| compound | symmetry | system | theory | remark | result | experiment |
|---|---|---|---|---|---|---|
| orthorhombic Ba₂Mg₂SiGe | Pmc2₁, #26 | - | DFT-HSE06 | - | volume 28.1 Å³ per atom | - |
| tetragonal Cs₂MgPbSe₄ | I-42m, #121 | - | DFT-PBEsol | - | elastic constant C13 7.60 GPa; elastic constant C33 64.40 GPa; elastic constant C44 8.15 GPa; Poisson's ratio (Hill average) 0.281; longitudinal speed of sound in a polycrystal 2.550 km/s; transverse speed of sound in a polycrystal 1.407 km/s | - |
| cubic magnesium telluride (MgTe) | Fm-3m, #225 | P = 1 GPa | DFT-PBEsol | - | static permittivity 21.4 | MgTe (β, wurtzite, P63mc) at ambient pressure: static permittivity 6.1 |
| chalcostibite copper antimony disulfide | - | [010] axis strained uniaxially by -0.8% | DFT-r2SCAN | - | lowest optical phonon at the zone centre (negative if imaginary) 35.76 cm⁻¹ | - |
| tetragonal Ta₃WMo₂ | P4/mmm, #123 | - | DFT (LDA) | - | energy of formation -0.16 eV per atom | - |
| tetragonal ordered Sn₀.₁₂₅Si₀.₈₇₅ | P-4m2, #115 | biaxially strained by +1% in the (001) plane | DFT-r2SCAN | - | lattice constant a 3.979 Å; lattice constant c 11.10 Å; density 2.978 g/cm³; mean distance to the nearest neighbour 2.405 Å; shortest distance from Sn to its first shell of neighbours 2.551 Å; longest distance from Sn to its first shell of neighbours 2.551 Å | - |
| orthorhombic CoAg₅ | Cmmm, #65 | keeping the PtAg₅ lattice | DFT-PBEsol | without LO-TO splitting | top optical phonon 176 cm⁻¹ | - |
| rhombohedral CoRh₃O₈ | R-3m, #166 | - | rVV10 | - | volume 11.4 Å³ per atom | - |